First-principles data

1. YAlO3 in Pmc21, orthorhombic: r2SCAN meta-GGA hole mass parallel to the c-axis 0.99 m_0, effective mass of holes in the a direction 2.3 m_0, hole effective mass along the b axis 2.4 m_0
2. K3ScS3 in C2/m, monoclinic: r2SCAN+rVV10 effective hole mass 11° away from the [101] direction 3.9 m_0, hole effective mass along the b axis 7.1 m_0, effective hole mass 18° away from the [10−1] direction 29 m_0
3. HgB2C8N8 in P-3m1, trigonal: r2SCAN+rVV10 hole effective mass in the ab plane 6.8 m_0
4. Sr2Co(SeO3)2Cl2 in P21/c, monoclinic: r2SCAN+U effective hole mass 24° away from the [101] direction 4.0 m_0, hole effective mass along the b axis 18 m_0
5. C24H32CuN8O4S2 in P-1, triclinic: r2SCAN+rVV10 hole mass parallel to the c-axis 4.3 m_0, hole effective mass at 14° from the normal to the ac plane 40 m_0
6. Lu3AlO6 in Cmc21: r2SCAN meta-GGA hole mass parallel to the c-axis 0.84 m_0, hole effective mass along the b axis 20 m_0, effective mass of holes in the a direction 22 m_0
7. SrNdCuSe2S in Cmcm, orthorhombic: r2SCAN meta-GGA effective mass of holes in the a direction 0.77 m_0, hole mass parallel to the c-axis 1.3 m_0, hole effective mass along the b axis 1.3 m_0
8. CaGa2S4 in P21/c, monoclinic: r2SCAN meta-GGA effective mass of holes at 8° to the a-axis 1.9 m_0, hole effective mass at 8 degrees from the direction perpendicular to the ab plane 2.6 m_0
9. NH4H2PO2 in Cmme, orthorhombic: r2SCAN+rVV10 effective mass of holes in the a direction 1.9 m_0, hole mass parallel to the c-axis 2.3 m_0, hole effective mass along the b axis 3.9 m_0
10. CsAgAl2Cl8 in P-3, trigonal: r2SCAN+rVV10 hole effective mass in the ab plane 6.0 m_0, hole mass parallel to the c-axis 23 m_0
11. Rb2LiMnBr5 in Cmc21, orthorhombic: r2SCAN+U+rVV10 effective mass of holes in the a direction 3.0 m_0, hole effective mass along the b axis 9.3 m_0
12. C10H2F4 in P21/c, monoclinic: r2SCAN+rVV10 hole effective mass along the b axis 3.4 m_0, m_h at 20° to [001] 3.5 m_0, effective hole mass 17° away from the [101] direction 5.8 m_0
13. MgZnO2 in Pna21, orthorhombic: r2SCAN meta-GGA hole mass parallel to the c-axis 3.4 m_0, effective mass of holes in the a direction 3.8 m_0, hole effective mass along the b axis 4.5 m_0
14. H-type La2Si2O7: r2SCAN meta-GGA effective mass of holes at 20° to the b-axis 9.6 m_0, valence-band hole effective mass at an angle of 20° to the reciprocal axis a* 16 m_0
15. Tl2InGaBr4 in P2/m, monoclinic: r2SCAN+rVV10 m_h at 6° to [001] 0.35 m_0, m_h* perpendicular to that direction 0.34 m_0
16. Rb3Cd2MnCl9 in P-3m1, trigonal: r2SCAN+U+rVV10 hole effective mass in the ab plane 0.77 m_0, hole mass parallel to the c-axis 0.88 m_0
17. RbLiUCl5 in C2/c, monoclinic: r2SCAN+U hole mass parallel to the c-axis 8.5 m_0
18. Ba2CuZnMn2F14 in C2/c: r2SCAN+U hole effective mass along the b axis 6.4 m_0
19. Li4ZrTiO6 in C2, monoclinic: r2SCAN meta-GGA m_h at 8° to [001] 1.2 m_0, valence-band hole effective mass at an angle of 8° to the reciprocal axis a* 3.1 m_0, hole effective mass along the b axis 4.0 m_0
20. CaCoP2O7 in P-1, triclinic: r2SCAN+U effective mass of holes at 10° to the a-axis 5.9 m_0, effective hole mass 14° away from the [01−1] direction 14 m_0
21. Rb3Ca2SnCl9 in P-3m1, trigonal: r2SCAN+rVV10 hole effective mass in the ab plane 4.6 m_0, hole mass parallel to the c-axis 39 m_0
22. CsTaCl6 in C2/c: r2SCAN+rVV10 effective hole mass 14° away from the [101] direction 5.2 m_0, hole effective mass along the b axis 11 m_0, effective hole mass 14° away from the [10−1] direction 12 m_0
23. T1-phase NaNbO3: r2SCAN meta-GGA hole effective mass along the b axis 1.3 m_0, hole mass parallel to the c-axis 1.3 m_0, effective mass of holes in the a direction 39 m_0
24. C12H8Br2N2O2Os in Pc, monoclinic: r2SCAN+rVV10 hole mass parallel to the c-axis 1.8 m_0, hole effective mass along the b axis 7.0 m_0